Pt2ZnSi [P21/m] by DFT (PBEsol) -> average distance from the Zn site to its 8 nearest neighbors 2.676 angstrom